Compound & System & Functional & Remark & Result \\
\hline
(101) surface of α-cristobalite SiO$_{2}$ with a single-silanol density of 4.9 nm⁻² & etch step (*O)Si(CH3)3 + H2O(g) → *OH + Si(CH3)3(OH)(g) (H2O breaking the last Si-O back bond), 1.63 nm² surface cell & HSE06-D3(BJ)//r²SCAN+rVV10 with a CCSD(T) cluster correction & r2SCAN+rVV10 missed its lab check on barriers & activation barrier relative to the adsorbed reactants 1.83 eV; TS energy relative to isolated reactants 1.22 eV; backward barrier from the surface-bound products 1.61 eV \\
H-terminated Si(001)-(2×1) with rebonded SB steps & reaction H(g) + H* → H2(g) (abstraction by a radical) at a surface Si atom that is rebonded to a step, 4.73 nm² surface cell & r²SCAN+rVV10 & this method missed its lab check on barriers; no saddle was found & barrier height with respect to the start of the path 0.00 eV \\
F-terminated Si$_{0.5}$Ge$_{0.5}$(100)-(2×1) with one F per dimer atom & etch step (*Ge)(*GeF)(*Si)SiF + HF(g) → (*Ge)(*GeF)SiF2 + *SiH (HF breaking the Si-Si back bond), target Si bound before the step to F at 1.59 Å, another Si at 2.35 Å and two Ge neighbours at 2.39 and 2.47 Å, 2.35 Å bond severed, in-plane cell area 1.22 nm² & HSE06-D3(BJ)//r²SCAN+rVV10 & r2SCAN+rVV10 missed its lab check on barriers; one random arrangement of the alloy & activation barrier relative to the adsorbed reactants 1.75 eV; TS energy relative to isolated reactants 1.28 eV; reverse barrier 1.96 eV \\
β-Si$_{3}$N$_{4}$(0001) with 6.0 × 10¹⁴ NH$_{2}$/cm² and 6.0 × 10¹⁴ NH/cm² & etch step (*N)2(*NH)SiCl + H2O(g) → (*N)2SiCl(OH)···*NH2 (H2O adding across the Si-N back bond (to *NH)), 1.50 nm² surface cell & HSE06-D3(BJ)//r²SCAN+rVV10 & r2SCAN+rVV10 missed its lab check on barriers & activation barrier relative to the adsorbed reactants 1.86 eV; TS energy relative to isolated reactants 1.47 eV \\
α-Al$_{2}$O$_{3}$ (0001), clean surface & ligand transfer O* + NbF5 → O-NbF4* + F*, which hands F to a top Al atom (originally bonded to 3 O), 1.37 nm² surface cell & HSE06-D3(BJ)//r²SCAN+rVV10 & not checked against measurements; a higher saddle may lie on the way & activation barrier relative to the adsorbed state 0.10 eV; transition state energy with respect to the separated reactants -4.24 eV; reverse barrier 0.16 eV; effective activation energy E$_{a}$,eff (largest uphill climb from any state to a later one) 0.10 eV \\